DFT results

P₂H [C2/m], window: 120 400
functional: optB88-vdW
position of the strongest Raman peak between 120 and 400 cm⁻¹: 398 cm-1
highest zone-centre vibrational wavenumber excluding the longitudinal-optical (LO) shift: 2243 cm-1

TaCrSr₂O₆ [Fm3̄m], (100)-oriented surface
functional: r2SCAN+U
surface energy per unit area: 1.40 J/m2

scandium orthoaluminate perovskite, temperature: 300
functional: HSE06
HSE06 BTE lattice thermal conductivity κL in the best-conducting direction at 300 K: 11.64 W m⁻¹ K⁻¹
isotopically pure mean κL at 300 K (HSE06, BTE): 10.91 W m⁻¹ K⁻¹
four-phonon scattering rate normalized to the total rate for heat-carrying phonons at 300 K (BTE at the HSE06 level): 7.9 %
cutoff MFP giving half of the total lattice thermal conductivity at 300 K by the BTE with the HSE06 hybrid functional: 35.3 nm
BTE-calculated a-axis lattice thermal conductivity κL at T = 300 K at the HSE06 level: 10.88 W m⁻¹ K⁻¹
lattice contribution to the thermal conductivity along b at 300 K (Boltzmann transport, HSE06 hybrid functional): 10.11 W m⁻¹ K⁻¹

BiCaSe₂Br [C2/m]
functional: AMSET (on r2SCAN's bands)
μe in the photodiode: 12.4 cm2/V·s
μh (photodiode): 2.0 cm2/V·s

α-LiAlO2 [R-3m]
functional: r2SCANh
total magnetic moment per atom: 0.00 μB per atom

MnK₂S₂ [Ibam]
functional: HSE06
calculated band gap: 3.64 eV

GaCdSbS [Pmn2₁]
functional: r2SCAN
shear modulus μ: 26 GPa
Young modulus: 68 GPa

Ba4SnAs4 [P42/nmc]
functional: r2SCAN+rVV10
compression modulus: 40 GPa